Simulation summary

* intermediate minimum on the potential energy surface for the gas-phase oxidative addition RhCl(PF3) + SiHCl3 → RhH(SiCl3)Cl(PF3), total spin 1, having the pre-existing bonds as well as the new ones: ωB97X-D3(BJ) entropy relative to the separated reactants at 298 K and 1 bar -157.2 J/(mol K), length of the extra rhodium-chlorine bond connecting the two reaction partners 2.67 Å, Rh–Cl Mayer BO (additional inter-reactant bond) 0.34, sum of Hirshfeld charges on the atoms of the first reactant -0.09 e, net spin population (α − β) on the first reactant moiety 1.79